Computed values

NaInSi2O6 (space group C2/c) was studied in HSE06, where its computed band gap equals 5.58 eV.